Calculations on tetragonal Mg$_{7}$Au$_{2}$In in I4/mmm with r²SCAN yield a shear elastic modulus of 28.2 GPa, a Young's modulus of 72.3 GPa, a Poisson's ratio of 0.28, a theoretical density of 5.19 g cm⁻³, a K of 54.9 GPa and a universal elastic anisotropy index of 0.26.
Calculations on LaYO2(CN2) in P3m1 with r²SCAN yield a shear elastic modulus of 22.1 GPa, a Young's modulus of 62.4 GPa, a Poisson's ratio of 0.41, a theoretical density of 4.65 g cm⁻³, a K of 115 GPa and a universal elastic anisotropy index of 5.4.
Calculations on C16H15NO2 in P-1 with r²SCAN+rVV10 yield a shear elastic modulus of 4.3 GPa, a Young's modulus of 11.4 GPa, a Poisson's ratio of 0.31, a theoretical density of 1.34 g cm⁻³, a K of 10.0 GPa and a universal elastic anisotropy index of 3.1.
With r²SCAN, we obtain for trigonal La$_{2}$ScS$_{3}$ in P-3m1 a shear elastic modulus of 43.7 GPa, a Young's modulus of 113 GPa, a Poisson's ratio of 0.29, a theoretical density of 5.10 g cm⁻³, a K of 88.6 GPa and a universal elastic anisotropy index of 2.1.
With r²SCAN, we obtain for HfZr₂AgN in #123 a shear elastic modulus of 88.8 GPa, a Young's modulus of 225 GPa, a Poisson's ratio of 0.26, a theoretical density of 9.12 g cm⁻³, a K of 159 GPa and a universal elastic anisotropy index of 0.18.
Calculations on HfZr2NiCu2Al3 in Amm2 with r²SCAN yield a shear elastic modulus of 79.6 GPa, a Young's modulus of 201 GPa, a Poisson's ratio of 0.26, a theoretical density of 7.19 g cm⁻³, a K of 140 GPa and a universal elastic anisotropy index of 0.70.
With r²SCAN+rVV10, we obtain for monoclinic barium tetrachloroaluminate in P2/c a shear elastic modulus of 4.0 GPa, a Young's modulus of 10.8 GPa, a Poisson's ratio of 0.35, a theoretical density of 2.43 g cm⁻³, a K of 10.8 GPa and a universal elastic anisotropy index of 2.0.
With r²SCAN, we obtain for tetragonal YFeCoB$_{2}$ in I-4m2 a shear elastic modulus of 102 GPa, a Young's modulus of 249 GPa, a Poisson's ratio of 0.22, a theoretical density of 6.23 g cm⁻³, a K of 144 GPa and a universal elastic anisotropy index of 0.58.